Computed values

1. K2Pd3Ag [R-3m]: r2SCAN meta-GGA mean atoms-in-molecules (AIM) basin volume for K 17.6 Å³, mean atoms-in-molecules (AIM) basin volume for Pd 22.6 Å³, mean atoms-in-molecules (AIM) basin volume for Ag 21.5 Å³
2. trigonal PbTaSbO6 [P-31c]: r2SCAN meta-GGA mean atoms-in-molecules (AIM) basin volume for Pb 22.3 Å³, mean atoms-in-molecules (AIM) basin volume for Ta 9.2 Å³, mean atoms-in-molecules (AIM) basin volume for Sb 9.1 Å³, mean atoms-in-molecules (AIM) basin volume for O 15.3 Å³